{"formula": "amorphous InGaZnO4 (cooled at 3 K/ps)", "case": "O atom (bonded to 2 In and 1 Ga; to 3 In and 1 Ga without the defect; 3.06 Å from the defect) at interstitial H (charge +1; as a hydroxyl; nearest metals Ga at 2.4 Å, In at 2.6 Å, Zn at 2.7 Å, Zn at 2.7 Å and Ga at 2.9 Å)", "xc": "LAK on r²SCAN geometries", "remark": "such values missed their lab check; a learned potential made the glass", "nuclear quadrupole coupling constant C_Q of ¹⁷O [MHz]": 5.40}
{"formula": "amorphous mixed oxide of indium, gallium and zinc in the atomic proportions 2:1:2", "case": "O atom (bonded to 2 In and 2 Zn; 3.17 Å from the defect) at an O vacancy (charge 0; the missing O was bonded to 1 In, 1 Ga and 1 Zn; nearest metals Ga at 1.5 Å, Zn at 1.6 Å, In at 2.2 Å, Zn at 3.3 Å and Zn at 3.4 Å)", "xc": "r²SCAN", "remark": "such values missed their lab check; a learned potential made the glass", "nuclear quadrupole coupling constant C_Q of ¹⁷O [MHz]": 1.76, "quadrupolar asymmetry": 0.61}
{"formula": "amorphous In-Ga mixed oxide with a molar In-to-Ga ratio of 3:1", "case": "O atom (bonded to 4 In at 2.09 to 2.24 Å), defect-free, quenched sample 2", "xc": "HSE06 on r²SCAN geometries", "remark": "such values missed their lab check; a learned potential made the glass", "nuclear quadrupole coupling constant C_Q of ¹⁷O [MHz]": 3.05}
{"formula": "amorphous In-Ga oxide (In:Ga = 1:1)", "case": "O atom (bonded to 2 In and 2 Ga; 3.29 Å from the defect) at an O vacancy holding one H (charge -1; as H on metal; the missing O was bonded to 3 In and 1 Ga; nearest metals Ga at 1.7 Å, In at 1.8 Å, In at 2.5 Å, Ga at 3.6 Å and Ga at 3.7 Å)", "xc": "HSE06 on r²SCAN geometries", "remark": "such values missed their lab check; a learned potential made the glass; metals trap two of the electrons, and in HSE06 such forms are almost never as stable as charge +1", "nuclear quadrupole coupling constant C_Q of ¹⁷O [MHz]": 2.56}
{"formula": "amorphous In-Ga-Zn oxide (In:Ga:Zn = 4:2:3)", "case": "O atom (bonded to 2 In, 1 Ga and 1 Zn at 2.00 to 2.23 Å), defect-free, quenched sample 2", "xc": "HSE06 on r²SCAN geometries", "remark": "such values missed their lab check; a learned potential made the glass; the sign means little, as η is near 1", "nuclear quadrupole coupling constant C_Q of ¹⁷O [MHz]": -2.30}
{"formula": "amorphous mixed oxide of indium, gallium and zinc in the atomic proportions 2:1:1", "case": "O atom (bonded to 2 In and 1 Zn; to 3 In and 1 Zn without the defect; 2.98 Å from the defect) at interstitial H (charge +1; as a hydroxyl; nearest metals Ga at 2.5 Å, In at 2.6 Å, In at 2.6 Å, Zn at 2.8 Å and In at 2.9 Å)", "xc": "HSE06 on r²SCAN geometries", "remark": "such values missed their lab check; a learned potential made the glass; the sign means little, as η is near 1", "nuclear quadrupole coupling constant C_Q of ¹⁷O [MHz]": -2.79}
{"formula": "amorphous mixed oxide of indium, gallium and zinc in the atomic proportions 2:1:3", "case": "O atom (bonded to 2 Ga and 1 Zn at 1.85 to 1.91 Å), defect-free, quenched sample 1", "xc": "r²SCAN with semicore states", "remark": "such values missed their lab check; a learned potential made the glass", "nuclear quadrupole coupling constant C_Q of ¹⁷O [MHz]": 4.93}
{"formula": "amorphous mixed oxide of indium, gallium and zinc in the atomic proportions 3:1:2", "case": "O atom (bonded to 4 In; 2.63 Å from the defect) at an O vacancy (charge 0; the missing O was bonded to 2 In and 1 Ga; nearest metals In at 1.5 Å, In at 1.6 Å, Ga at 2.9 Å, Ga at 3.1 Å and In at 3.4 Å)", "xc": "HSE06 on r²SCAN geometries", "remark": "such values missed their lab check; a learned potential made the glass; it may ionize in a larger cell; includes a lasting rearrangement of the glass", "nuclear quadrupole coupling constant C_Q of ¹⁷O [MHz]": -2.18}
{"formula": "amorphous mixed oxide of indium, gallium and zinc in the atomic proportions 1:3:2", "case": "O atom (bonded to 1 In, 1 Ga and 1 Zn; 2.72 Å from the defect) at an O vacancy holding two H (charge 0; as two H on metals; the missing O was bonded to 2 In, 1 Ga and 1 Zn; nearest metals In at 1.6 Å, Ga at 1.8 Å, Zn at 2.7 Å, In at 3.3 Å and Ga at 3.8 Å)", "xc": "r²SCAN", "remark": "such values missed their lab check; a learned potential made the glass; the structure isn't a minimum in HSE06; includes a lasting rearrangement of the glass", "nuclear quadrupole coupling constant C_Q of ¹⁷O [MHz]": 4.43, "quadrupolar asymmetry": 0.68}
{"formula": "amorphous mixed oxide of indium, gallium and zinc in the atomic proportions 1:3:6", "case": "O atom (bonded to 1 In and 2 Zn; 2.85 Å from the defect) at interstitial H (charge -1; as H on metal; nearest metals Zn at 1.7 Å, In at 1.8 Å, In at 2.7 Å, Zn at 3.3 Å and In at 3.4 Å)", "xc": "LAK on r²SCAN geometries", "remark": "such values missed their lab check; a learned potential made the glass; usually not the lowest form at this charge", "nuclear quadrupole coupling constant C_Q of ¹⁷O [MHz]": 5.13}
{"formula": "amorphous mixed oxide of indium, gallium and zinc in the atomic proportions 3:1:1", "case": "O atom (bonded to 3 In and 1 Ga at 1.86 to 2.50 Å), defect-free, quenched sample 1", "xc": "r²SCAN", "remark": "such values missed their lab check; a learned potential made the glass", "nuclear quadrupole coupling constant C_Q of ¹⁷O [MHz]": -3.26, "quadrupolar asymmetry": 0.51}
{"formula": "amorphous In-Ga-Zn oxide (In:Ga:Zn = 1:1:2)", "case": "O atom (bonded to 2 In and 2 Zn at 1.96 to 2.28 Å), defect-free, quenched sample 5", "xc": "r²SCAN with semicore states", "remark": "such values missed their lab check; a learned potential made the glass", "nuclear quadrupole coupling constant C_Q of ¹⁷O [MHz]": -1.96}